compound	system	method	remark	result
the reaction MoO(CH3)Cl2* → MoOCl2* + CH3* on Mo(110)	-	harmonic transition-state theory on optB88-vdW//rev-vdW-DF2	the same calculation in rev-vdW-DF2 missed its lab check on barriers; the barrier may be far too high, as the path may not begin at the reactant's lowest pose; further bonds break past the saddle	log10 of the backward rate constant in site⁻¹ s⁻¹ at 300 °C and unit coverages 5.8
loss of one F atom from adsorbed SiCl3F to the surface, forming SiCl3* and F*, on Si-terminated TaSi2(10-12)	-	harmonic transition-state theory on RPBE//rev-vdW-DF2	the saddle is mainly another motion than the bond's breaking	log10 of the backward rate constant in site⁻¹ s⁻¹ at 300 °C and unit coverages 2.6; common logarithm of the reaction probability per molecule striking the surface from the gas at 300 °C -14.1
the reaction Mo(NH)(PF3)* → Mo(NH)* + PF3* on Mo/N-terminated β-Mo2N(001)	-	harmonic transition-state theory on optB88-vdW//rev-vdW-DF2	the same calculation in rev-vdW-DF2 missed its lab check on barriers; the program warned about an electronic state; an earlier saddle may be higher; no saddle was found on the path; further bonds break past the saddle	log10 of the backward rate constant in site⁻¹ s⁻¹ at 300 °C and unit coverages 10.7
reaction CNH* → NH* + C* on Si-terminated TiSi(210) (axes b < c < a)	-	harmonic transition-state theory on r2SCAN+rVV10//rev-vdW-DF2	the same calculation in rev-vdW-DF2 missed its lab check on barriers; the surface itself rearranges	log10 of the backward rate constant in site⁻¹ s⁻¹ at 300 °C and unit coverages -2.5
reaction chain-C6* → 2 CCC* on Al-terminated θ-CuAl2(001)	chain-C6: a chain of bare carbon atoms	harmonic transition-state theory on optB88-vdW//rev-vdW-DF2	the same calculation in rev-vdW-DF2 missed its lab check on barriers; the surface itself rearranges; a much lower path may exist	log10 of the backward rate constant in site⁻¹ s⁻¹ at 300 °C and unit coverages 0.8
the reaction Si2H6* + Cl* → SiH3SiH2* + HCl* on Si-terminated MnP-type RhSi(011) (axes b < a < c)	-	harmonic transition-state theory on RPBE//rev-vdW-DF2	an adsorbate has partly split; further bonds break past the saddle	log10 of the backward rate constant in site⁻¹ s⁻¹ at 300 °C and unit coverages 4.1
SiF3CH3* → CH3* + SiF3* step on ruthenium/silicon-terminated CsCl-type RuSi(110)	-	harmonic transition-state theory on RPBE//rev-vdW-DF2	DFT didn't follow the whole path	log10 of the backward rate constant in site⁻¹ s⁻¹ at 300 °C and unit coverages -1.5; common logarithm of the reaction probability per molecule striking the surface from the gas at 300 °C -21.1
decomposition C2H4* → CH2CH* + H* over Al-terminated γ-TiAl(110)	-	harmonic transition-state theory on RPBE//rev-vdW-DF2	-	log10 of the backward rate constant in site⁻¹ s⁻¹ at 300 °C and unit coverages 3.1; common logarithm of the reaction probability per molecule striking the surface from the gas at 300 °C -11.6
bond-breaking step that turns adsorbed CoH(PF3)3 into adsorbed Co(PF3)3 plus hydrogen adatom on Al/Co-terminated CoAl(110)	-	harmonic transition-state theory on optB88-vdW//rev-vdW-DF2	the same calculation in rev-vdW-DF2 missed its lab check on barriers; the program warned about an electronic state; a reactant or product has no intact minimum	log10 of the backward rate constant in site⁻¹ s⁻¹ at 300 °C and unit coverages 9.2
CH3CHCH2* → CH2CHCH2* + H* on Si-precovered Co/Si-terminated CoSi(100) (15.4 Si/nm²)	surface cell area 1.17 nm²	harmonic transition-state theory on r2SCAN+rVV10//rev-vdW-DF2	the same calculation in rev-vdW-DF2 missed its lab check on clean surfaces' barriers; the surface itself rearranges; the layer rearranges into a higher form than its reference, and a lower one may exist; the barrier may be too high, as the path starts above the reactants' lowest state; the slab's lower magnetic state isn't used	log10 of the backward rate constant in site⁻¹ s⁻¹ at 300 °C and unit coverages -2.5
bond-breaking step that turns adsorbed AlH2F into adsorbed AlHF plus hydrogen adatom on Al/Rh-terminated RhAl(110)	-	harmonic transition-state theory on r2SCAN+rVV10//rev-vdW-DF2	the same calculation in rev-vdW-DF2 missed its lab check on barriers; a bond is so stretched that an adsorbate may be little more than its pieces	log10 of the backward rate constant in site⁻¹ s⁻¹ at 300 °C and unit coverages 11.9
the reaction SiHCl3* → SiHCl2* + Cl* on Si-terminated NbSi2(10-12)	-	harmonic transition-state theory on RPBE//rev-vdW-DF2	the path may rise further; only an estimate, as no saddle converged	log10 of the backward rate constant in site⁻¹ s⁻¹ at 300 °C and unit coverages 4.7; common logarithm of the reaction probability per molecule striking the surface from the gas at 300 °C -8.5
reaction RuCl4* + Al* → RuCl3* + AlCl* on Al-terminated RuAl(100)	-	harmonic transition-state theory on rev-vdW-DF2	this method missed its lab check on barriers; a bond is so stretched that an adsorbate may be little more than its pieces; the saddle is only one stage's, and another may be higher; DFT didn't follow the whole path	log10 of the backward rate constant in site⁻¹ s⁻¹ at 300 °C and unit coverages 6.6
the reaction SiH3OC(CH3)(CHC(CH3)(O))* → SiH2OC(CH3)(CHC(CH3)(O))* + H* on Si-terminated CoSi2(111)	-	harmonic transition-state theory on rev-vdW-DF2	this method missed its lab check on barriers; the saddle is mainly another motion than the bond's breaking	log10 of the backward rate constant in site⁻¹ s⁻¹ at 300 °C and unit coverages 0.8; common logarithm of the reaction probability per molecule striking the surface from the gas at 300 °C -0.1
bond-breaking step that turns adsorbed SiClN(CH3)2 into adsorbed SiN(CH3)2 plus chlorine adatom on Ni/Si-terminated NiSi(111)	-	harmonic transition-state theory on r2SCAN+rVV10//rev-vdW-DF2	the same calculation in rev-vdW-DF2 missed its lab check on barriers	log10 of the backward rate constant in site⁻¹ s⁻¹ at 300 °C and unit coverages 3.1
the reaction Ti(CH3)* → Ti(CH2)* + H* on Al-terminated Al3Ti(110)	-	harmonic transition-state theory on r2SCAN+rVV10//rev-vdW-DF2	the same calculation in rev-vdW-DF2 missed its lab check on barriers; the program warned about an electronic state; the barrier may be too low, as DFT didn't follow the whole path	log10 of the backward rate constant in site⁻¹ s⁻¹ at 300 °C and unit coverages 6.3
elementary step Ta(C2H4)Cl4* + * → TaCl4* + C2H4* on Al-terminated Al3Ta(110)	-	harmonic transition-state theory on r2SCAN+rVV10//rev-vdW-DF2	the same calculation in rev-vdW-DF2 missed its lab check on barriers; the program warned about an electronic state	log10 of the backward rate constant in site⁻¹ s⁻¹ at 300 °C and unit coverages 4.0
decomposition of surface-bound SiH2Cl2 to surface-bound SiHCl2 and hydrogen adatom on Ir(111)	-	harmonic transition-state theory on RPBE//rev-vdW-DF2	it probably has a faster way to split; no saddle, as the path falls straight to the products; a reactant or product has no intact minimum	log10 of the backward rate constant in site⁻¹ s⁻¹ at 300 °C and unit coverages 3.2
elementary step SiH3SiH2SiH2* + * → SiH2SiH2* + SiH3* on Si-terminated Mo3Si(110)	-	harmonic transition-state theory on optB88-vdW//rev-vdW-DF2	the same calculation in rev-vdW-DF2 missed its lab check on barriers	log10 of the backward rate constant in site⁻¹ s⁻¹ at 300 °C and unit coverages 3.5
elementary step CHOH* → CH* + OH* on Si-terminated PtSi(011) (b < a < c setting)	-	harmonic transition-state theory on optB88-vdW//rev-vdW-DF2	the same calculation in rev-vdW-DF2 missed its lab check on barriers; the surface itself rearranges	log10 of the backward rate constant in site⁻¹ s⁻¹ at 300 °C and unit coverages -3.6
I transfer from adsorbed SiH2I to the Si/Ti-terminated C54-TiSi2(131) surface (unit cell with a < b < c) to give SiH2* and I*	-	harmonic transition-state theory on RPBE//rev-vdW-DF2	no saddle was found on the path	log10 of the backward rate constant in site⁻¹ s⁻¹ at 300 °C and unit coverages 6.3
elementary step MoO2Cl2* → MoO2Cl* + Cl* on the Si termination of tetragonal MoSi2(112) at 12.1 nm⁻² O precoverage	surface cell area 1.24 nm²	harmonic transition-state theory on r2SCAN+rVV10//rev-vdW-DF2	the same calculation in rev-vdW-DF2 missed its lab check on clean surfaces' barriers; the surface itself rearranges; the layer rearranges into a higher form than its reference, and a lower one may exist; the layer has a lower arrangement that the search missed; the saddle has no imaginary mode on a rigid slab; may include a further rebuilding of the surface; DFT didn't follow the whole path	log10 of the backward rate constant in site⁻¹ s⁻¹ at 300 °C and unit coverages -4.8
decomposition of surface-bound SiH4 to surface-bound SiH3 and hydrogen adatom on Ru(10-11)	-	harmonic transition-state theory on r2SCAN+rVV10//rev-vdW-DF2	the same calculation in rev-vdW-DF2 missed its lab check on barriers; a stray imaginary mode, so a lower structure may lie near; it probably has a faster way to split; no saddle was found on the path; further bonds break past the saddle	log10 of the backward rate constant in site⁻¹ s⁻¹ at 300 °C and unit coverages 4.0; common logarithm of the reaction probability per molecule striking the surface from the gas at 300 °C 0.0
the reaction CO2* → CO* + O* on Rh(111)	-	harmonic transition-state theory on RPBE//rev-vdW-DF2	-	log10 of the backward rate constant in site⁻¹ s⁻¹ at 300 °C and unit coverages 1.3; common logarithm of the reaction probability per molecule striking the surface from the gas at 300 °C -12.2
the reaction SiBr3I* → SiBr2I* + Br* on Si-terminated tetragonal WSi2(112)	-	harmonic transition-state theory on RPBE//rev-vdW-DF2	the barrier may be far too high, as the path may not begin at the reactant's lowest pose; the saddle is mainly another motion than the bond's breaking	log10 of the backward rate constant in site⁻¹ s⁻¹ at 300 °C and unit coverages -3.7; common logarithm of the reaction probability per molecule striking the surface from the gas at 300 °C -9.4
reaction chain-C6* → CCCCC* + C* on Al/Sc-terminated Al3Sc(111)	chain-C6: a chain of bare carbon atoms	harmonic transition-state theory on r2SCAN+rVV10//rev-vdW-DF2	the same calculation in rev-vdW-DF2 missed its lab check on barriers; an adsorbed atom has sunk below the surface; the surface itself rearranges	log10 of the backward rate constant in site⁻¹ s⁻¹ at 300 °C and unit coverages -3.7
formation of NH* and OH* from NH2* and O* on the Si-terminated (011) facet of IrSi (unit cell with b < a < c)	-	harmonic transition-state theory on rev-vdW-DF2	this method missed its lab check on barriers	log10 of the backward rate constant in site⁻¹ s⁻¹ at 300 °C and unit coverages 12.5
the reaction SiI3N(CH3)2* → N(CH3)2* + SiI3* on Si-terminated ZrSi2(021) (axes c < a < b)	-	harmonic transition-state theory on RPBE//rev-vdW-DF2	the path may rise further; only an estimate, as no saddle converged	log10 of the backward rate constant in site⁻¹ s⁻¹ at 300 °C and unit coverages 4.5; common logarithm of the reaction probability per molecule striking the surface from the gas at 300 °C -10.1
the reaction I2* → 2 I* on N-terminated ε-TaN(10-11)	-	harmonic transition-state theory on r2SCAN+rVV10//rev-vdW-DF2	the same calculation in rev-vdW-DF2 missed its lab check on barriers; no saddle, as the path falls straight to the products; a reactant or product has no intact minimum	log10 of the backward rate constant in site⁻¹ s⁻¹ at 300 °C and unit coverages -14.4
bond-breaking step that turns adsorbed AlH(CH3)2Cl into adsorbed Al(CH3)2Cl plus hydrogen adatom on Al/Ir-terminated IrAl(110)	-	harmonic transition-state theory on RPBE//rev-vdW-DF2	-	log10 of the backward rate constant in site⁻¹ s⁻¹ at 300 °C and unit coverages 10.9